DFT results

Q: What does r²SCAN + spin-orbit coupling give for electrons in BaGa2H2 [P-3m1] (remark: The undoped crystal's own electrons and holes change the coefficient by 10 μV/K or more up to 10²⁰ per cm³ at 300 K, up to 10²⁰ at 600 K and up to 10²⁰ at 900 K, and the second set's often at heavier doping and lower temperature too. Those values hang on the overlap, and on giving electrons and holes the same relaxation time. r2SCAN can close a real gap. HSE06 gives these bands no gap)?
A: The 900 K Seebeck coefficient when doped to 1e+18 carriers per cubic centimeter is -30 μV K⁻¹, the 900 K Seebeck coefficient when doped to 1e+19 carriers per cubic centimeter is -31 μV K⁻¹, the 900 K Seebeck coefficient when doped to 1e+20 carriers per cubic centimeter is -46 μV K⁻¹ and the 900 K Seebeck coefficient when doped to 1e+21 carriers per cubic centimeter is -67 μV K⁻¹.

Q: What does r2SCAN give for PrCd$_{3}$P$_{3}$ [P6$_{3}$/mmc]?
A: The average electronic dielectric constant is 12.06.

Task: estimate the r2SCAN result for MgSiAsP [Cc].
Answer: thermal-expansion term (dE_g/dT)_TE at room temperature 0.05 meV/K, lattice expansion contribution to the zero-point renormalization of the band gap 12 meV and lattice-expansion term of the band-gap renormalisation at room temperature 29 meV

Q: What does r²SCAN + spin-orbit coupling give for electrons as charge carriers in AlSiCN [P3m1]?
A: The maximum S²σ/τ at room temperature is 23 ×10¹⁰ W/(m K² s), the maximum S²σ/τ at 600 K is 59 ×10¹⁰ W/(m K² s) and the maximum S²σ/τ at 900 K is 100 ×10¹⁰ W/(m K² s).

Q: What does r2SCAN give for Pb$_{4}$TiO$_{6}$ [Cc]?
A: The band center of the strongest IR absorption is 607 cm^-1, the intensity of the strongest IR band is 1433 km/mol, the total integrated IR intensity is 10036 km/mol and the frequency of the highest polar LO mode is 767 cm^-1.

Task: estimate the r²SCAN+rVV10 result for chalcopyrite LiInTe2 [I-42d].
Answer: maximum phonon frequency 334 cm^-1, maximum ω$_{LO}$(Γ) 334 cm^-1, mean vibrational frequency 154 cm^-1, Debye temperature θ$_{D}$ from the average phonon frequency 296 K, largest frequency gap in the phonon band structure 129 cm^-1 and zero-point energy correction 28.7 meV/atom

Task: estimate the r2SCAN result for β-SrCN2 [R-3m].
Answer: one-dimensional r.m.s. amplitude of vibration of strontium atoms at 298 K 0.110 Å, one-dimensional r.m.s. amplitude of vibration of carbon atoms at 298 K 0.106 Å and one-dimensional r.m.s. amplitude of vibration of nitrogen atoms at 298 K 0.124 Å

Q: What does r2SCAN give for Cs$_{2}$NaTlF$_{6}$ [Fm-3m]?
A: The energy above hull (E$_{hull}$) is 0.0 meV/atom, the cohesive energy of the solid is 3.67 eV per atom, the ρ$_{calc}$ is 5.55 g/cm3 and the E$_{form}$ (SOC) is -2.679 eV per atom.

Task: estimate the r²SCAN+rVV10 result for RbEu$_{2}$Br$_{5}$ [I4/mcm].
Answer: average frequency weighted by the Rb partial VDOS 67 cm^-1, average frequency weighted by the Eu partial VDOS 82 cm^-1 and average frequency weighted by the Br partial VDOS 98 cm^-1

Q: What does r2SCAN give for Na2Ba2UO2S4 [P-1]?
A: The Na rms displacement from equilibrium along a, ⟨u_a²⟩^(1/2), at 298 K is 0.225 Å, the square root of the b-axis mean-square displacement of Na at 298 K is 0.121 Å, the u$_{rms}$,∥c(Na, 298 K) is 0.142 Å, the Ba rms displacement from equilibrium along a, ⟨u_a²⟩^(1/2), at 298 K is 0.101 Å, the square root of the b-axis mean-square displacement of Ba at 298 K is 0.117 Å and the u$_{rms}$,∥c(Ba, 298 K) is 0.106 Å.

Q: What does r2SCAN give for Zr4GaC2 [Cmcm]?
A: The axial strain ε$_{a}$ (%) at a volume strain of 1% is 0.30, the percent change in lattice parameter b per 1% change in volume is 0.32 and the percent expansion of the c axis for 1% volume expansion is 0.37.

Q: What does r2SCAN give for AgInTeSe [Cc]?
A: The valence band edge slope dE_v/dT at room temperature with fixed lattice parameters is -0.07 meV/K, the fixed-lattice zero-point renormalisation of the valence band edge is 10 meV and the valence band edge shift at room temperature (fixed lattice) is -14 meV.